Computed values

rubidium chromium hydride Rb₃CrH₆ in Fm3̄m | DFT (r2SCAN) | shear modulus (VRH average): 13.85 GPa | Young's modulus (Voigt–Reuss–Hill average): 34.56 GPa | elastic modulus C11: 50.73 GPa | elastic modulus C12: 8.82 GPa | elastic modulus C44: 10.44 GPa | largest atomic spin magnetic moment: 2.339 Bohr magnetons
L10 IrTi, -1.6% [001] uniaxial strain | HSE12s+SOC | calculated E_gap: 0.0 eV [measured: unstrained IrTi (phase not stated): band gap = 0 eV (a metal, no gap)]
cobalt copper nitride Co₇CuN₂ in P4/mmm | DFT (r2SCAN) | volume: 10 Å3/atom
Hf-Bi compound HfBi in P2₁3 | DFT (r2SCAN) | enthalpy of formation: -0.2 eV per atom